## clean TiN(100) vs. a-SiO2 with 4.1 OH/nm², initial uptake of trihydrido(trimethylamine)aluminium with no inhibitor, partial pressure of the precursor: 10 Pa
transition-state theory on rev-vdW-DF2//r2SCAN+rVV10 (no better than guessing on published processes) results
remark: this method missed its lab check on sticking probabilities; first steps on ideal surfaces, not a film's selectivity; one patch of a glass that a learned potential made; the limits are for a further step that takes 1 s or no time; the slab has a lower form; this approach missed its lab check on selectivity; uptake on TiN(100) may be too high
lower limit of log10 of the uptake rate on TiN(100) over that on SiO2 (350 °C): -2.2
upper limit of log10 of the uptake rate on TiN(100) over that on SiO2 (350 °C): 0.2